At the HSE06 level, As incorporated on the Hf sublattice ($\mathrm{As_{Hf}}$) in baddeleyite-type hafnium oxide (defect charge of -1) shows a distance from As to O (the 5th nearest O) of 2.57 Å, a stretching force constant between As and O (the 5th nearest O) of -1.4 eV/Å², a distance from As to O (the 6th nearest O) of 2.58 Å, a stretching force constant between As and O (the 6th nearest O) of -1.0 eV/Å², a distance from As to O (the 7th nearest O) of 2.67 Å and a stretching force constant between As and O (the 7th nearest O) of -0.9 eV/Å².
At the HSE06 level, As incorporated on the Ga sublattice ($\mathrm{As_{Ga}}$) in beta-gallium oxide (octahedral Ga site, +2 charge state) shows a distance from As to O (the 5th to 6th nearest O) of 1.90 Å and a stretching force constant between As and O (the 5th to 6th nearest O) of 3.9 eV/Å².
At the HSE06 level, As incorporated on the Ga sublattice ($\mathrm{As_{Ga}}$) in indium gallium zinc oxide in R3m (ordered structure, neutral charge state) shows a distance from As to O (the 5th nearest O) of 2.28 Å and a stretching force constant between As and O (the 5th nearest O) of 0.6 eV/Å².